DFT results

With PET-MAD-S 1.6 (machine-learned potential), we obtain for neutral aluminum on the indium site in Al2GaInO6 [R3] (40-atom cell, chemical potentials of the pure elements) a formation energy of -3.38 eV. With PBE, we obtain for a neutral vacant selenium site in rock-salt lead selenide (32-atom supercell, Pb-rich conditions) (remark: doubtful) a formation energy of 1.05 eV. Calculations on a neutral Zn vacancy in ZnO [P42/mnm] (under +3% of biaxial strain in the (001) plane, 32-atom cell, O-rich) with BLYP+D3(BJ) (remark: doubtful: it includes the strain energy of another functional's geometry) yield a formation energy of 2.95 eV. Calculations on a neutral oxygen interstitial in aluminum nitride (AlN) (36-atom supercell, Al-rich conditions) with PBEsol (remark: doubtful: it includes the strain energy of another functional's geometry) yield a formation energy of 1.10 eV. With LDA, we obtain for a neutral vacant nitrogen site (next to 4 Nb and 2 Ta) in N4Nb3Ta [Pmm2] (32-atom cell, chemical potentials of the pure elements) a formation energy of 5.35 eV. With LDA, we obtain for a neutral vacant cadmium site (site 3 of 5) in Cd5HgS6 [Cm] (24-atom cell, chemical potentials of the pure elements) (remark: doubtful: it includes the strain energy of another functional's geometry) a formation energy of 3.98 eV. With MACE-MPA-0 (machine-learned potential), we obtain for a neutral O vacancy (6-fold site) in hexagonal La2O3 [P-3m1] (30-atom cell, O-rich) a formation energy of 6.06 eV. Calculations on a neutral Si vacancy (site 4 of 5) in GeSi5N8 [Pm] (28-atom cell, from the pure elements) with optB88-vdW (remark: doubtful: it includes the strain energy of another functional's geometry) yield a formation energy of 11.29 eV. With PET-OMat-S (machine-learned potential), we obtain for a neutral vacant nickel site in tetragonal BaNi2P4 (28-atom cell, chemical potentials of the pure elements) a formation energy of 1.60 eV. With RPBE, we obtain for a neutral oxygen interstitial in N8Ti7W [P-3m1] (32-atom cell, chemical potentials of the pure elements) (remark: doubtful: it includes the strain energy of another functional's geometry) a formation energy of 2.08 eV. With PBE+D3(BJ), we obtain for a neutral hydrogen interstitial in LaMg4Si3 [P4/mmm] (32-atom cell, chemical potentials of the pure elements) (remark: doubtful: it includes the strain energy of another functional's geometry) a formation energy of 0.26 eV. With LDA, we obtain for a neutral vacant silicon site (next to 2 Si and 2 Sn) in GeSi4Sn [Imm2] (30-atom cell, chemical potentials of the pure elements) (remark: doubtful: it includes the strain energy of another functional's geometry) a formation energy of 1.85 eV. With PBE, we obtain for a neutral Sn vacancy (site 1 of 3) in Sn3Ge5 [P3m1] (32-atom cell, Sn-rich) a formation energy of 2.10 eV. Calculations on neutral nickel on the arsenic site in AsNiSe [P2_13] (24-atom cell, chemical potentials of the pure elements) with PET-OMat-S (machine-learned potential) yield a formation energy of 1.44 eV. Calculations on a neutral vacant platinum site in GeIrPtSi [Pmc2_1] (32-atom cell, chemical potentials of the pure elements) with PET-MAD-S 1.6 (machine-learned potential) yield a formation energy of 2.00 eV. Calculations on neutral germanium on the silicon site (site 1 of 3) in GeSi [C2/m] (36-atom supercell, Si-rich conditions) with LDA (remark: doubtful: it includes the strain energy of another functional's geometry) yield a formation energy of -0.08 eV. Calculations on a neutral vacant nitrogen site (site 7 of 8) in Ge3N8Si3 [Pm] (28-atom cell, chemical potentials of the pure elements) with PBEsol (remark: doubtful: it includes the strain energy of another functional's geometry) yield a formation energy of 2.83 eV. With PBEsol, we obtain for a neutral Re vacancy in ReSTe [I-4m2] (24-atom cell, from the pure elements) (remark: doubtful: it includes the strain energy of another functional's geometry) a formation energy of 2.41 eV. Calculations on a neutral vacant germanium site (site 2 of 5) in Ge5N8Si [Pm] (28-atom cell, chemical potentials of the pure elements) with LDA (remark: doubtful: it includes the strain energy of another functional's geometry) yield a formation energy of 9.93 eV. With PBEsol, we obtain for neutral zirconium on the mercury site in A15 HgZr3 (32-atom supercell, Hg-rich conditions) a formation energy of 2.02 eV. Calculations on a neutral vacant iridium site in IrRu [P4/mmm] (32-atom supercell, Ru-rich conditions) with PET-MAD-S 1.6 (machine-learned potential) yield a formation energy of 2.50 eV. Calculations on a neutral W vacancy (site 2 of 2) in NbW2MoSe8 [Pmm2] (24-atom cell, from the pure elements) with rev-vdW-DF2 yield a formation energy of 4.63 eV. With PET-OMat-S (machine-learned potential), we obtain for a neutral C vacancy in TaNbCN [Pmm2] (32-atom cell, from the pure elements) a formation energy of 2.12 eV. With PBE, we obtain for a neutral vacant germanium site (site 6 of 6) in Ge3Si [P-1] (32-atom supercell, Ge-rich conditions) a formation energy of 2.47 eV. With AM05, we obtain for a neutral vacant sulfur site (site 1 of 3) in S3Se2Zn5 [Cm] (30-atom cell, chemical potentials of the pure elements) (remark: doubtful: it includes the strain energy of another functional's geometry) a formation energy of 3.55 eV. With optB88-vdW, we obtain for a neutral vacant bismuth site in bismuth antimonide (BiSb) [R3m] (32-atom supercell, Bi-rich conditions) (remark: doubtful: it includes the strain energy of another functional's geometry) a formation energy of 1.21 eV. With PBEsol, we obtain for neutral molybdenum on the germanium site in GeMoSi3W [Amm2] (36-atom cell, chemical potentials of the pure elements) a formation energy of 2.99 eV. Calculations on a neutral hydrogen interstitial in CSiZr2 [Pmc2_1] (32-atom cell, chemical potentials of the pure elements) with PBEsol yield a formation energy of 0.05 eV. With PBE, we obtain for a neutral Na vacancy (site 2 of 2) in Na2TaNbO6 [R3] (40-atom cell, from the pure elements) a formation energy of 4.22 eV. Calculations on a neutral vacant sulfur site in MoNbSSe3 [P3m1] (24-atom cell, chemical potentials of the pure elements) with MACE-MPA-0 (machine-learned potential) (remark: doubtful: it includes the strain energy of another functional's geometry) yield a formation energy of 2.74 eV. With PBEsol, we obtain for a neutral vacant aluminum site (site 1 of 3) in AlGaN2 [P3m1] (48-atom cell, chemical potentials of the pure elements) a formation energy of 9.11 eV. Calculations on a neutral vacant hafnium site (site 2 of 2) in Hf3O8Zr [I-42m] (24-atom cell, chemical potentials of the pure elements) with PBE yield a formation energy of 16.74 eV.